Simulation summary

At the HSE06 hybrid DFT level, a Ge dangling bond (backed by three O) with added O near the interface of GeO2 on Ge(001) (d_int = 3.6 Å (in a-GeO2, from interface #2)) (remark: one site in one model; shallow levels aren't counted; a lower structure may be missing; the passivant also bonds to other atoms; its rebonding leaves an atom further out short of a bond) shows a stable charge with the Fermi level at the VBM of Ge of 1 e and a stable charge with the Fermi level at the CBM of Ge of -1 e.